DFT results

| Compound | Symmetry | Case | Theory | Remark | Result |
|---|---|---|---|---|---|
| Ag3PO3 | R3c | - | PBEsol | - | directional harmonic mean hole mass ⟨1/m_h*⟩⁻¹ 0.604 m0 |
| NaLaHf2O6 | P4/mmm | - | WC | doubtful: it includes the strain energy of another functional's geometry | formation energy -3.38 eV per atom |
| MgSnO3 | C2/m | on the lattice of CdSnO3 | PBE | doubtful | directional harmonic mean hole mass ⟨1/m_h*⟩⁻¹ 2.773 m0 |
| PtNi6CuAl8 | Pmmm | - | PBE | - | density of states N(E) averaged over approximately E_F ± 0.4 eV 0.353 states/eV per atom |